DFT results

β-B2O3 (space group Cmc21) by DFT (PBE) → density 3.02 g/cm^3, E_compound − E_competing phases 31 meV per atom, E_coh per atom 6.71 eV per atom [observed: density = 3.11 g/cm³ (B2O3-II); B2O3 (phase not stated): cohesive energy = 3145.7 kJ/mol, or 6.5206 eV per atom (298.15 K, enthalpy of atomisation at 298 K)]
FeO (space group P-1) by r2SCAN meta-GGA → density 6.19 g/cm^3, E_compound − E_competing phases 179 meV per atom, E_coh per atom 5.01 eV per atom, D(EF) 0.20 per eV per atom [observed: FeO (Fm-3m): cohesive energy = 933 kJ/mol (internal energy at 298 K, from thermochemical data); FeO (cubic, Fm-3m): density = 5700 kg/m³ (298 K)]
Nd2FeAlO6 (space group P21/c) by r²SCAN+U → density 6.85 g/cm^3, E_compound − E_competing phases 20 meV per atom
CrReO4 (space group C2/m) by r²SCAN+U → density 8.13 g/cm^3, E_compound − E_competing phases 0 meV per atom